Simulation summary

HSE06 ΔSCF on r2SCAN+rVV10 geometries gives a Hf atom (in Br2HHfO; bonded to O and 2 Br, and to 3 O of the surface) of the adsorbed product of the step O-HfBr3* + H2O → O-HfBr2(OH)* + HBr (earlier: HfBr4 binds at O-H and loses Br as HBr) on surface-hydroxylated m-HfO2(-111) (2.3 OH_t and 2.3 OH_br per nm²) (adsorption density 0.76 nm⁻²) (remark: its lab check passed, but had no case like this; its calibration, in a metal, may not carry over; the product may have lower forms; less sure for a transition metal in a compound) a core-level Hf 4f7/2 binding energy (from the vacuum level of the adsorbate-free surface, calibrated to one measured line) of 21.81 eV.
PBEsol ΔSCF on r2SCAN+rVV10 geometries predicts that a Hf atom (in H5HfO3Si; bonded to 3 O, and to 2 O of the surface) of the adsorbed product of the step Hf-O-H* + SiH3(NiPr2) → Hf-O-SiH3* + HNiPr2 (earlier: HfCl4 binds at O-H and loses Cl as HCl, then H2O replaces the grafted group's Cl with OH, releasing HCl (three times)) on hydroxylated α-cristobalite SiO2(101) (single silanols, 4.9 OH/nm²) (adsorption density 0.61 nm⁻²) (remark: its lab check passed, but had no case like this; its calibration, in a metal, may not carry over; the product may have lower forms; less sure for a transition metal in a compound) has a core-level Hf 4f7/2 binding energy (from the vacuum level of the adsorbate-free surface, calibrated to one measured line) of 22.40 eV.